Q: What does PET-OMat-S (machine-learned potential) give for CaFe<sub>2</sub>PAs(100) surface in No. 107 (t<sub>film</sub> = 3.9 Å)?
A: The surface formation energy is 1.25 J/m^2.

Q: What does PBE give for MoPt<sub>2</sub>(001) surface in No. 71 (t<sub>film</sub> = 8.4 Å)?
A: The mean NN distance is 2.718 Å, the height difference between the highest and lowest nuclei in the film is 6.789 Å and the shortest nearest-neighbor distance is 2.695 Å.

Q: What does PBE give for Ba at the K position (BaK) in KCuH<sub>3</sub> in No. 140 (1-in-8 replacement)?
A: The calculated ε(lowest unoccupied) − ε(highest occupied) is 0.000 eV.

Q: What does PET-OMat-S (machine-learned potential) give for AuCuSn<sub>2</sub> in No. 44?
A: The arithmetic mean of the Voigt and Reuss shear moduli is 27.41 GPa and the modulus of elasticity (Hill average) is 73.34 GPa.

Task: estimate the PBE result for B at the C position (BC) in Nb<sub>2</sub>CAs MAX phase (with 25% boron).
Answer: electronic density of states near the Fermi level (within about 0.4 eV) 0.316 states/eV per atom

Task: estimate the PBE result for the (11-20) surface of SbAs (antimony arsenide) in No. 160 (t<sub>film</sub> = 6.1 Å) (remark: doubtful: it includes the strain energy of another functional's geometry).
Answer: surface formation energy 0.41 J/m^2

Q: What does PBEsol give for Re<sub>2</sub>AlB<sub>2</sub> in No. 65?
A: The electronic density of states near the Fermi level (within about 0.2 eV) is 0.306 states/eV per atom.

Q: What does LDA give for Si at the N position (SiN) in ZnN<sub>4</sub>H<sub>8</sub>Br<sub>2</sub> in No. 12 (1-in-8 replacement) (remark: doubtful: differences from other cells or methods may come from unequal k-meshes, smearings or other settings)?
A: The max. atomic spin moment m<sub>s</sub> is 0.552 μB.

Q: What does PBE0@PBE give for rh-diindium trioxide(0001) surface (t<sub>film</sub> = 7.4 Å)?
A: The EA is 4.55 eV.
In experiments on In2O3 (Ia-3), the electron affinity is 4.5 eV.

Task: estimate the LDA result for a neutral Ge monovacancy (VGe) in SnGeO<sub>4</sub> in No. 65 (supercell of 24 atoms).
Answer: total spin magnetic moment of the cell 3.974 μB and max. atomic spin moment m<sub>s</sub> 0.343 μB

Task: estimate the PBEsol result for Ta<sub>2</sub>Mo<sub>2</sub>CN(100) surface in No. 119 (t<sub>film</sub> = 8.7 Å).
Answer: E<sub>vac</sub> − E<sub>F</sub> 4.08 eV

Q: What does PBE give for fluorite-type platinum dialuminide(110) surface (t<sub>film</sub> = 12.6 Å)?
A: The electronic density of states near the Fermi level (within about 0.2 eV) is 0.427 states/eV per atom.

Q: What does HSE06@PBE give for rutile-type silicon(IV) oxide(100) surface (t<sub>film</sub> = 10.6 Å)?
A: The IP is 9.98 eV.
Measurements on SiO2 (amorphous) find an ionisation energy of 9.4 eV.

Q: What does PBE+D3(BJ) give for BiSbI<sub>6</sub> in No. 146?
A: The calculated energy gap is 2.13 eV.

Q: What does MACE-MPA-0 (machine-learned potential) give for InAl<sub>3</sub>O<sub>6</sub> in No. 8?
A: The arithmetic mean of the Voigt and Reuss shear moduli is 75.01 GPa, the modulus of elasticity (Hill average) is 194.8 GPa, the ω<sub>max</sub>(Γ) of the simulation cell is 778.0 cm^-1, the Poisson's ratio from the Hill-averaged bulk and shear moduli is 0.299, the longitudinal sound speed in the polycrystalline material is 7.663 km s⁻¹ and the speed of sound (shear waves, polycrystal) is 4.105 km s⁻¹.

Task: estimate the optB88-vdW result for GaSc<sub>3</sub>O<sub>6</sub> in No. 146.
Answer: atomic volume 11.4 Å3/atom

Q: What does PBEsol give for SrCuZnGe<sub>2</sub>(100) surface in No. 119 (t<sub>film</sub> = 6.3 Å) (remark: doubtful)?
A: The electronic density of states near the Fermi level (within about 0.2 eV) is 0.460 states/eV per atom.

Task: estimate the PBEsol result for ZrTiSi<sub>2</sub>(100) surface in No. 31 (t<sub>film</sub> = 3.7 Å).
Answer: E<sub>vac</sub> − E<sub>F</sub> 4.09 eV

Task: estimate the rVV10 result for a 2D sheet of ThTe<sub>2</sub>I<sub>2</sub> in No. 12 (2 monolayers).
Answer: cleaving energy 0.31 J/m^2

Task: estimate the PBE result for the (101) surface of L10 NiFe in P4/mmm (10.3 Å film).
Answer: electronic density of states near the Fermi level (within about 0.2 eV) 0.890 states/eV per atom, spin polarization near E<sub>F</sub> -62.95 % and max. atomic spin moment m<sub>s</sub> 2.806 μB

Q: What does PBE give for the (110) surface of RuZnB4 in Pmm2 (9.8 Å film)?
A: The mean NN distance is 1.826 Å, the height difference between the highest and lowest nuclei in the film is 8.088 Å and the shortest nearest-neighbor distance is 1.621 Å.

Task: estimate the PBEsol result for a neutral Sb self-interstitial (Sb<sub>i</sub>) in LiSbTe<sub>2</sub> in No. 164 (36 atoms per supercell, pure elements as reference) (remark: doubtful).
Answer: defect formation energy 2.19 eV

Q: What does SevenNet-l3i5 (machine-learned potential) give for a neutral N vacancy (next to 1 Al, 4 Sc and 1 Y) in YSc6AlN8 in C2/m (32-atom cell, from the pure elements)?
A: The defect formation energy is 3.28 eV.

Q: What does PBEsol give for YCuAs<sub>2</sub>(100) surface in No. 129 (t<sub>film</sub> = 5.8 Å)?
A: The electronic density of states near the Fermi level (within about 0.2 eV) is 0.492 states/eV per atom.